low-density a-InGaZnO<sub>4</sub> model with ρ = 5.53 g·cm⁻³, O atom (bonded to 2 In and 1 Ga; 3.33 Å from the defect) at an O vacancy holding one H (charge +1; as H on metal; the missing O was bonded to 1 In, 1 Ga and 2 Zn; nearest metals Ga at 1.9 Å, Zn at 2.0 Å, In at 2.3 Å, Zn at 2.6 Å and Ga at 3.5 Å); r2SCAN meta-GGA (remark: such values missed their lab check; a learned potential made the glass); C_Q (e²qQ/h) of ¹⁷O: 4.42 MHz; η<sub>Q</sub>: 0.35
amorphous indium gallium zinc oxide with an atomic ratio of In:Ga:Zn = 1:2:1, O atom (bonded to 1 In and 2 Ga; 2.74 Å from the defect) at interstitial H (charge -1; as a hydroxyl; nearest metals Ga at 2.4 Å, Zn at 2.5 Å, Zn at 2.5 Å, In at 2.6 Å and Ga at 2.8 Å); HSE06 on r2SCAN geometries (remark: such values missed their lab check; a learned potential made the glass; metals trap two of the electrons, and in HSE06 such forms are almost never as stable as charge +1); C_Q (e²qQ/h) of ¹⁷O: 4.78 MHz
amorphous indium gallium zinc oxide with an atomic ratio of In:Ga:Zn = 2:1:1, O atom (of a hydroxyl; neighbours Ga at 1.87 Å (which has 4 O), Ga at 1.94 Å (6 O); H at 1.007 Å; 1.01 Å from the defect) at interstitial H (charge +1; as a hydroxyl; nearest metals Ga at 2.3 Å, In at 2.4 Å, Ga at 2.5 Å, Ga at 2.8 Å and In at 3.0 Å); HSE06 on r2SCAN geometries (remark: such values missed their lab check; a learned potential made the glass); C_Q (e²qQ/h) of ¹⁷O: 6.11 MHz; η<sub>Q</sub>: 0.36
amorphous indium gallium zinc oxide with an atomic ratio of In:Ga:Zn = 2:1:2, O atom (bonded to 2 In and 1 Ga at 1.81 to 2.13 Å), defect-free, quenched sample 4; r2SCAN meta-GGA (remark: such values missed their lab check; a learned potential made the glass); C_Q (e²qQ/h) of ¹⁷O: 5.33 MHz; η<sub>Q</sub>: 0.78
amorphous indium gallium zinc oxide with an atomic ratio of In:Ga:Zn = 1:3:2, O atom (bonded to 1 In, 2 Ga and 1 Zn; 3.95 Å from the defect) at interstitial H (charge -1; as a hydroxyl; nearest metals Zn at 2.4 Å, In at 2.7 Å, In at 2.8 Å, Ga at 2.8 Å and Ga at 3.0 Å); r2SCAN meta-GGA (remark: such values missed their lab check; a learned potential made the glass; it may ionize in a larger cell; metals trap two of the electrons, and in HSE06 such forms are almost never as stable as charge +1); C_Q (e²qQ/h) of ¹⁷O: -2.23 MHz; η<sub>Q</sub>: 0.39
amorphous indium gallium zinc oxide with an atomic ratio of In:Ga:Zn = 1:3:6, O atom (bonded to 2 In, 1 Ga and 1 Zn; 3.75 Å from the defect) at interstitial H (charge +1; as a hydroxyl; nearest metals Ga at 2.4 Å, In at 2.6 Å, In at 2.6 Å, Zn at 2.7 Å and Zn at 2.9 Å); HSE06 on r2SCAN geometries (remark: such values missed their lab check; a learned potential made the glass); C_Q (e²qQ/h) of ¹⁷O: 5.62 MHz
amorphous In-Zn oxide (In:Zn = 1:1), O atom (bonded to 4 In; 3.09 Å from the defect) at interstitial H (charge +1; as a hydroxyl; nearest metals In at 2.6 Å, Zn at 2.6 Å, In at 2.7 Å, In at 2.9 Å and In at 3.0 Å); LAK on r2SCAN geometries (remark: such values missed their lab check; a learned potential made the glass; includes a lasting rearrangement of the glass); C_Q (e²qQ/h) of ¹⁷O: -2.33 MHz
In-Zn-O in the amorphous phase (In:Zn at. ratio 1:3), O atom (bonded to 2 In and 2 Zn; 2.92 Å from the defect) at an O vacancy holding two H (charge +2; as one H on metal and a hydroxyl; the missing O was bonded to 3 In and 1 Zn; nearest metals Zn at 2.1 Å, In at 2.1 Å, In at 2.2 Å, In at 2.7 Å and Zn at 2.8 Å); LAK on r2SCAN geometries (remark: such values missed their lab check; a learned potential made the glass); C_Q (e²qQ/h) of ¹⁷O: 2.86 MHz
Ga-Zn-O in the amorphous phase (Ga:Zn at. ratio 1:5), O atom (bonded to 3 Zn; 2.77 Å from the defect) at interstitial H (charge +1; as a hydroxyl; nearest metals Zn at 2.3 Å, Zn at 2.4 Å, Zn at 2.5 Å, Zn at 2.7 Å and Zn at 3.0 Å); LAK on r2SCAN geometries (remark: such values missed their lab check; a learned potential made the glass); C_Q (e²qQ/h) of ¹⁷O: 2.66 MHz
amorphous indium gallium zinc oxide with an atomic ratio of In:Ga:Zn = 1:4:1, O atom (bonded to 3 Ga; 3.26 Å from the defect) at interstitial H (charge -1; as a hydroxyl; nearest metals Ga at 2.4 Å, Ga at 2.5 Å, Ga at 2.9 Å, In at 3.1 Å and Ga at 3.3 Å); r2SCAN meta-GGA (remark: such values missed their lab check; a learned potential made the glass; metals trap two of the electrons, and in HSE06 such forms are almost never as stable as charge +1); C_Q (e²qQ/h) of ¹⁷O: 4.88 MHz; η<sub>Q</sub>: 0.41
Ga-Zn-O in the amorphous phase (Ga:Zn at. ratio 5:1), O atom (bonded to 1 Ga and 3 Zn; 2.85 Å from the defect) at an O vacancy holding two H (charge 0; as two H on metals; the missing O was bonded to 2 Ga and 2 Zn; nearest metals Zn at 1.8 Å, Ga at 2.0 Å, Ga at 2.1 Å, Zn at 2.3 Å and Ga at 3.3 Å); LAK on r2SCAN geometries (remark: such values missed their lab check; a learned potential made the glass; the sign means little, as η is near 1); C_Q (e²qQ/h) of ¹⁷O: 3.36 MHz
In-Ga-O in the amorphous phase (In:Ga at. ratio 3:1), O atom (bonded to 3 In and 1 Ga; 3.84 Å from the defect) at interstitial H (charge -1; as a hydroxyl; nearest metals In at 2.7 Å, In at 2.7 Å, In at 2.7 Å, In at 2.8 Å and In at 2.9 Å); HSE06 on r2SCAN geometries (remark: such values missed their lab check; a learned potential made the glass; it may ionize in a larger cell; metals trap two of the electrons, and in HSE06 such forms are almost never as stable as charge +1); C_Q (e²qQ/h) of ¹⁷O: -2.24 MHz
amorphous indium gallium zinc oxide with an atomic ratio of In:Ga:Zn = 4:1:1, O atom (bonded to 3 In and 1 Ga; to 2 In and 1 Ga without the defect; 3.05 Å from the defect) at an O vacancy holding one H (charge -1; as H on metal; the missing O was bonded to 4 In; nearest metals In at 1.8 Å, In at 2.0 Å, In at 2.6 Å, In at 2.8 Å and In at 3.4 Å); HSE06 on r2SCAN geometries (remark: such values missed their lab check; a learned potential made the glass; it may ionize in a larger cell; metals trap two of the electrons, and in HSE06 such forms are almost never as stable as charge +1); C_Q (e²qQ/h) of ¹⁷O: 3.26 MHz
amorphous In2O3, O atom (bonded to 4 In at 2.18 to 2.31 Å), defect-free, quenched sample 3; HSE06 on r2SCAN geometries (remark: such values missed their lab check; a learned potential made the glass); C_Q (e²qQ/h) of ¹⁷O: -1.92 MHz
amorphous indium gallium zinc oxide with an atomic ratio of In:Ga:Zn = 1:1:4, O atom (neighbours Zn at 1.94 Å (which has 4 O), Zn at 1.95 Å (4 O), Zn at 2.01 Å (4 O), Zn at 2.02 Å (3 O); 2.6 Å from the defect) at an O vacancy (charge 0; the missing O was bonded to 1 In and 3 Zn; nearest metals Zn at 1.5 Å, Zn at 1.7 Å, In at 1.9 Å, Zn at 2.5 Å and Zn at 3.6 Å); r2SCAN meta-GGA (remark: such values missed their lab check; a learned potential made the glass); C_Q (e²qQ/h) of ¹⁷O: 1.61 MHz; η<sub>Q</sub>: 0.35
amorphous In-Ga-Zn oxide (In:Ga:Zn = 3:1:1), O atom (bonded to 3 In and 1 Zn; 3.04 Å from the defect) at an O vacancy (charge 0; the missing O was bonded to 2 In and 1 Zn; nearest metals In at 1.7 Å, Zn at 1.8 Å, In at 1.9 Å, In at 3.3 Å and Zn at 3.3 Å); HSE06 on r2SCAN geometries (remark: such values missed their lab check; a learned potential made the glass; it may ionize in a larger cell; includes a lasting rearrangement of the glass); C_Q (e²qQ/h) of ¹⁷O: -2.12 MHz
amorphous In-Ga-Zn oxide (In:Ga:Zn = 3:1:2), O atom (bonded to 2 In and 2 Zn at 1.97 to 2.15 Å), defect-free, quenched sample 6; LAK on r2SCAN geometries (remark: such values missed their lab check; a learned potential made the glass); C_Q (e²qQ/h) of ¹⁷O: 1.27 MHz
In-Ga-O in the amorphous phase (In:Ga at. ratio 2:1), O atom (bonded to 3 In and 1 Ga; to 4 In without the defect; 2.70 Å from the defect) at interstitial H (charge -1; as H on metal; nearest metals In at 1.9 Å, In at 1.9 Å, In at 2.8 Å, In at 3.0 Å and In at 3.3 Å); r2SCAN meta-GGA (remark: such values missed their lab check; a learned potential made the glass; usually not the lowest form at this charge; includes a lasting rearrangement of the glass); C_Q (e²qQ/h) of ¹⁷O: -1.80 MHz; η<sub>Q</sub>: 0.83
In-Zn-O in the amorphous phase (In:Zn at. ratio 1:2), O atom (bonded to 2 In and 2 Zn; 3.15 Å from the defect) at an O vacancy (charge 0; the missing O was bonded to 1 In and 3 Zn; nearest metals In at 1.3 Å, Zn at 1.7 Å, Zn at 2.4 Å, Zn at 2.6 Å and Zn at 3.5 Å); r2SCAN meta-GGA (remark: such values missed their lab check; a learned potential made the glass); C_Q (e²qQ/h) of ¹⁷O: 1.77 MHz; η<sub>Q</sub>: 0.56
amorphous In-Ga-Zn oxide (In:Ga:Zn = 2:2:1), O atom (bonded to 3 In; 3.28 Å from the defect) at interstitial H (charge -1; as H on metal; nearest metals Ga at 1.8 Å, In at 1.9 Å, Ga at 2.8 Å, In at 3.1 Å and In at 3.3 Å); LAK on r2SCAN geometries (remark: such values missed their lab check; a learned potential made the glass; usually not the lowest form at this charge); C_Q (e²qQ/h) of ¹⁷O: 4.05 MHz
amorphous indium gallium zinc oxide with an atomic ratio of In:Ga:Zn = 2:3:1, O atom (bonded to 2 In and 1 Ga; 3.68 Å from the defect) at an O vacancy (charge +2; the missing O was bonded to 1 In and 2 Ga; nearest metals In at 2.1 Å, Ga at 2.3 Å, Ga at 2.5 Å, Ga at 2.6 Å and Ga at 3.5 Å); HSE06 on r2SCAN geometries (remark: such values missed their lab check; a learned potential made the glass); C_Q (e²qQ/h) of ¹⁷O: 5.28 MHz
Ga-Zn-O in the amorphous phase (Ga:Zn at. ratio 1:1), O atom (bonded to 2 Ga and 2 Zn; 2.71 Å from the defect) at an O vacancy holding one H (charge +1; as H on metal; the missing O was bonded to 2 Ga and 1 Zn; nearest metals Zn at 1.9 Å, Ga at 2.1 Å, Ga at 2.2 Å, Ga at 3.2 Å and Zn at 3.2 Å); HSE06 on r2SCAN geometries (remark: such values missed their lab check; a learned potential made the glass); C_Q (e²qQ/h) of ¹⁷O: -2.50 MHz
amorphous indium gallium zinc oxide with an atomic ratio of In:Ga:Zn = 5:1:6, O atom (bonded to 2 In and 2 Zn at 1.92 to 2.26 Å), defect-free, quenched sample 4; r2SCAN meta-GGA (remark: such values missed their lab check; a learned potential made the glass; the sign means little, as η is near 1); C_Q (e²qQ/h) of ¹⁷O: -2.00 MHz; η<sub>Q</sub>: 0.95